Calculated properties

solid Zr(C11H19O4)2(NMe2)2 (C11H19O4 has SMILES CC(C)(C)OC(=O)C=C([O-])OC(C)(C)C), molecular crystal, space group P-1, 4 formula units per primitive cell, hypothetical packing copied from the Ti analogue | rev-vdW-DF2 | mean Zr-O bond length 2.176 Å | mean Zr-N bond length 2.081 Å | shortest intermolecular O-H contact 2.42 Å | shortest intermolecular H-H contact 2.20 Å | shortest intermolecular C-H contact 2.81 Å